Simulation summary

1. clean Si-Co-Si trilayer-terminated CoSi₂(111), surface Co atom (bonded to 7 Si, and to Cl of the adsorbate; 0.5 Å below the adsorbate-free surface's top heavy atom) beside reacted ZrCl4 (split into Cl3Zr (on Co and Si) and Cl (on Co and Si)), coverage 0.91 per nm²: PBEsol ΔSCF on r2SCAN+rVV10 geometries (remark: its lab check passed, but had no case like this; other products may be lower) Co 2p3/2 CLS relative to the substrate component -0.26 eV
2. cuprite (cuprous oxide), Cd-on-Cu substitution (Cd_Cu): DFT (r2SCAN) QTAIM charge of the Cd atom with the defect in the +1 charge state 0.92 e, QTAIM charge of the Cd atom with the defect in the 0 charge state 0.64 e, QTAIM charge of the Cd atom with the defect in the -1 charge state 0.30 e
3. cobalt in Fm3̄m, no. 225, C bound to a monovacancy, ferromagnetic, C next to 5 Co: RPBE (remark: not checked against measurements) interstitial C–vacancy binding energy without zero-point correction (positive = attractive) 0.13 eV, binding energy Eb between the vacancy and the C interstitial (zero-point vibrations included, positive if binding is favourable) 0.14 eV
4. gaseous MoF5(SH), name: pentafluoro(sulfanyl)molybdenum: PBE0-D3(BJ)//ωB97X-D3(BJ) (remark: not checked against measurements) vertical ionization energy 11.09 eV, adiabatic ionisation energy to the rearranged cation 9.91 eV, electron affinity at the fixed neutral geometry 3.29 eV, EA_ad 4.05 eV, vertical electron detachment energy of the anion 4.44 eV